compound	space group	system	method	remark	result
a-In-Zn-O (cation ratio In:Zn = 2:1)	-	O atom (bonded to 3 In and 1 Zn at 2.02 to 2.19 Å), defect-free quenched configuration #6	DFT (r2SCAN)	such values missed their lab check; a learned potential made the glass; the sign means little, as η is near 1	quadrupole coupling C_Q of ¹⁷O -1.68 MHz; field-gradient asymmetry η 0.90
the reaction Hf(N(CH3)2)2(Cp)* → Hf(N(CH3)2)(Cp)* + N(CH3)2* on Si-terminated HfSi(210) (axes b < c < a)	-	-	harmonic transition-state theory on rev-vdW-DF2	this method missed its lab check on barriers	log10 of the forward rate constant in s⁻¹ (200 °C) 2.4; log10 of the forward rate constant in s⁻¹ (300 °C) 4.4; log10 of the forward rate constant in s⁻¹ (400 °C) 5.7; log10 of the backward rate constant in s⁻¹ (300 °C, per site at unit coverages) 5.5
diamond cubic silicon	-	Cl interstitial neighboring a substitutional Bi atom (Cl<sub>i</sub>–Bi<sub>Si</sub>), net magnetization 1 μB (q = +1), 0 μB (q = 0)	DD-r²SCAN	it has rearranged away from the named sites; one charge is never the lowest (negative U); the pair isn't bound at some charges	mass-weighted displacement ΔQ between the charge states (+1/0) 3.88 amu^½ Å; largest displacement of an atom between the charge states (+1/0) 0.40 Å
tetragonal MgZnSe<sub>2</sub>	P-4m2, tetragonal	Pd interstitial (Pd<sub>i</sub>), chemically ordered alloy, growth conditions giving the lowest formation energy, Δμ(Pd) = -0.18 eV with respect to elemental Pd	r²SCAN+rVV10 with HSE06 band edges	a lower state may be missing; not checked against measurements	formation energy with Fermi level at valence band top (charge +2) 0.29 eV; formation energy with Fermi level at valence band top (charge +1) 0.60 eV; formation energy with Fermi level at valence band top (charge 0) 1.41 eV; formation energy with Fermi level in mid gap 1.41 eV
wurtzite AlN	P63mc	Ga on Al's site next to Ge on Al's site, charge 0, spin 1/2, about Cs symmetry, nucleus: Al with 4 N at 1.86 to 1.89 Å, 3.19 Å from the atom with the most spin	DD-PBE0 on HSE06 geometries	this charge is never the stable one; the isotropic part lacks core polarization	isotropic ²⁷Al hyperfine coupling a 21.6 MHz; axial ²⁷Al hyperfine coupling b (A∥ = a + 2b) 2.09 MHz
an O vacancy holding one H in amorphous In-Al oxide (In:Al = 2:1)	-	Fermi level at the conduction band minimum, against ½O2 and ½H2	hybrid DFT (HSE06)	a learned potential made the glass; not checked against measurements	standard deviation over sites of the formation energy (charge +1) 0.18 eV
amorphous MgSiO3	-	one He atom, at one cell's lowest site, centred 2.76 Å from the nearest atom of the undisturbed glass, closest contact He to O 2.77 Å	rev-vdW-DF2 on r²SCAN+rVV10 geometries	not checked against measurements; a learned potential made the glass	solution energy (from the free gas, negative if bound) -0.03 eV
(1-102) face of alpha-phase Al<sub>2</sub>O<sub>3</sub>, hydroxylated to 4.1 terminally bound and 4.1 bridge-bonded OH per nm²	-	C atom (in C5H7O2; bonded to O and 2 C; one of 2 alike) of reacted acetylacetone (enol) (split into C5H7O2 (on Al) and H (on O)), adsorption density 0.82 nm⁻²	r²SCAN on r²SCAN+rVV10 geometries	other products may be lower	Bader charge of C (ground state) 0.80 e; Bader charge of C (with the core hole, counting its charge) -0.32 e; adsorbate's gain of Bader electrons with the core hole (which overstates the charge transfer) 0.23; range of the initial-state C 1s shifts over the like atoms (highest less lowest) 0.24 eV
zinc-blende gallium arsenide	-	Te atom occupying an As lattice site neighboring a B atom occupying a Ga lattice site (TeAs–BGa), charge +1, C3v symmetry, local vibrational mode: the highest of 2, 2-fold degenerate	DFT (r2SCAN)	-	isotope shift of the harmonic wavenumber (¹⁰B in place of ¹¹B at the defect's B) 23.7 cm-1
gas-phase ion-pair formation e⁻ + Nb(NMe2) → Nb⁻ + NMe2⁺ (rearranged) + e⁻	-	-	CCSD(T)//ωB97X-D3(BJ)	not checked against measurements; an atom's spin-orbit lowering may be too small	thermochemical threshold energy at 0 K 8.45 eV
surface reaction AlH<sub>3</sub>F* → AlH<sub>2</sub>F* + H* on aluminum-terminated D023-ZrAl<sub>3</sub>(110)	-	-	r²SCAN+rVV10//rev-vdW-DF2	the same calculation in rev-vdW-DF2 missed its lab check; the saddle is mainly another motion than the bond's breaking	activation barrier from the adsorbed reactant 0.07 eV
MgO	Fm-3m	Ga on Mg's site next to a vacancy of O, charge 0, spin 1/2, about C4v symmetry, nucleus: O with 6 Mg at 2.10 to 2.11 Å, 4.51 Å from the atom with the most spin, mean of 4 alike	r²SCAN on HSE06 geometries	in a test radical the isotropic part was over 25% off the all-electron value	isotropic ¹⁷O hyperfine coupling a -30.5 MHz; axial ¹⁷O hyperfine coupling b (A∥ = a + 2b) -3.16 MHz
gaseous Ir(C5Me5)(C2H4)	-	name: (ethylene)(pentamethylcyclopentadienyl)iridium	binary-encounter-Bethe (BEB) theory on G0W0 levels//ωB97X-D3(BJ)	not checked against measurements	total electron-impact ionization cross section at 8 eV 0.680 Å²; total electron-impact ionization cross section at 10 eV 2.59 Å²; total electron-impact ionization cross section at 12 eV 4.93 Å²; total electron-impact ionization cross section at 15 eV 9.53 Å²; total electron-impact ionization cross section at 20 eV 18.7 Å²; total electron-impact ionization cross section at 30 eV 31.3 Å²
O-deficient monoclinic Hf<sub>0.75</sub>Zr<sub>0.25</sub>O<sub>2</sub> (P21/c) with 6.25% of O sites vacant and uncompensated	-	zero stress, one Hf<sub>24</sub>Zr<sub>8</sub>O<sub>60</sub> special quasirandom structure (SQS)	r²SCAN+rVV10	not checked against measurements	energy relative to the polar Pca21 phase -26.9 meV per formula unit
a-In-Ga-O (cation ratio In:Ga = 2:1)	-	O atom (bonded to 2 In and 1 Ga at 1.84 to 2.10 Å), defect-free quenched configuration #7	HSE06 on r²SCAN geometries	such values missed their lab check; a learned potential made the glass	quadrupole coupling C_Q of ¹⁷O 5.78 MHz
monoclinic HfO<sub>2</sub>(001) after fluorination, with 7.6 F atoms/nm² in bridge sites	-	surface Hf atom (bonded to 4 O and 2 F, and to N of the adsorbate; 0.9 Å below the adsorbate-free surface's top heavy atom; one of 2 alike) beside intact adsorbed HfCp(NMe2)3, adsorption density 0.95 nm⁻²	HSE06 ΔSCF on r²SCAN+rVV10 geometries	its lab check passed, but had no case like this; one of several forms of this termination; the surface is metastable, as it has a lower form; less sure for a transition metal in a compound	core-level Hf 4f7/2 binding-energy shift (relative to the substrate's own line) -0.02 eV
Rh(acac)(cod) adsorbed on Rh(211) precovered with 4.5 Si per nm²	-	1.78 nm² cell, acac: acetylacetonate, cod: 1,5-cyclooctadiene	optB88-vdW//rev-vdW-DF2	the same calculation in rev-vdW-DF2 missed its lab check on clean surfaces; the clean surface was searched harder than the layer; it binds differently on the clean surface	change in adsorption energy from the clean surface (positive if weaker) 0.26 eV
SiO<sub>2</sub>(101) (α-cristobalite, 4.9 single silanols/nm²)	-	reaction O-AlMe2* + MeOH → O-AlMe(OMe)* + CH4 (co-reactant's ligand exchange; following O-H* + AlMe3 → O-AlMe2* + CH4; the grafted Al is bonded to one O and one OH of the surface), simulation box cross-sectional area: 1.63 nm2	rev-vdW-DF2//r²SCAN+rVV10	not checked against measurements	adsorption energy before reaction (negative if bound) -0.98 eV; reaction energy (from the separated reactants to the separated products) -1.05 eV; reaction energy (from the separated reactants to the separated products, at the best site found) -1.90 eV; reaction energy (from the separated reactants to the adsorbed products, before desorption) -1.29 eV; desorption energy of the gaseous product 0.23 eV
V_OH defect (one H inside an O vacancy) in a-In-W-Zn-O with In:W:Zn = 3:1:2	-	site average	HISS	a learned potential made the glass; not checked against measurements	lowest single-hop barrier (charge +1, from H on metal to a hydroxyl) 1.28 eV; lowest single-hop barrier (charge +1, H moves among the metals) 1.31 eV
As-doped β-Ga<sub>2</sub>O<sub>3</sub> (C2/m, 4.17% of Ga sites substituted, 1.6×10²¹ cm⁻³)	-	ordered neutral dopants, site CN = 6 (O neighbors), undoped-host lattice (r2SCAN), site sym. m, w/o SOC	HSE06 on r²SCAN geometries	not checked against measurements; another form is close in energy, and other methods may prefer it	computed mean energy of the impurity band in the gap (above the valence band edge) 2.02 eV; computed bottom of the impurity band in the gap (above the valence band edge) 1.74 eV; computed top of the impurity band in the gap (above the valence band edge) 2.07 eV; filling of the impurity band in the gap 100 %; share on As of the impurity band in the gap 30 %; share on As's neighbors of the impurity band in the gap 57 %
the gas-phase oxidative addition Mo(CO)5 + HBr → MoHBr(CO)5	-	-	transition-state theory with Eckart tunneling on PW6B95-D3(BJ)//ωB97X-D3(BJ)	the same calculation in ωB97M-V missed its lab check on rates; part of the path wasn't followed, so the barrier may be higher; overstated, as the saddle lies below the reactants; may be far slower at low pressure	log10 of the rate constant in cm³ molecule⁻¹ s⁻¹ (100 °C, high-pressure limit) -9.6; log10 of the rate constant in cm³ molecule⁻¹ s⁻¹ (200 °C, high-pressure limit) -9.9; log10 of the rate constant in cm³ molecule⁻¹ s⁻¹ (300 °C, high-pressure limit) -10.3; log10 of the rate constant in cm³ molecule⁻¹ s⁻¹ (400 °C, high-pressure limit) -10.6
the reaction Ir(cyclo[CCHCHCHCH])(C2H4)2* → Ir(C2H4)2* + cyclo[CCHCHCHCH]* on Ir(211)	-	-	harmonic transition-state theory on rev-vdW-DF2	this method missed its lab check on barriers; an adsorbate's ring lies on the surface, and has nearly left its metal; the barrier may be too low, as DFT didn't follow the whole path	log10 of the forward rate constant in s⁻¹ (200 °C) 5.7; log10 of the forward rate constant in s⁻¹ (300 °C) 6.9; log10 of the forward rate constant in s⁻¹ (400 °C) 7.7
the reaction Si2H6* → 2 SiH3* on Si-terminated NiSi2(111) precovered with 5.2 CH2CHCH2 per nm²	-	1.15 nm² cell	harmonic transition-state theory on r²SCAN+rVV10//rev-vdW-DF2	the same calculation in rev-vdW-DF2 missed its lab check on clean surfaces' barriers; the surface itself rearranges; the layer rearranges into a lower form than its reference; the layer has a lower arrangement that the search missed; counts from the reactant's rearranged layer; the search may have missed a lower arrangement of the layer; no saddle, and the path may rise further	log10 of the forward rate constant in s⁻¹ (200 °C) -16.2; log10 of the forward rate constant in s⁻¹ (300 °C) -10.8; log10 of the forward rate constant in s⁻¹ (400 °C) -7.0
hexagonal titanium silicon carbide	P6<sub>3</sub>/mmc, hexagonal	Li atom occupying a Ti lattice site (LiTi), most favorable crystallographically distinct site	RPBE on r²SCAN geometries	not checked against measurements	solution energy (against bulk Li and bulk Ti) 2.87 eV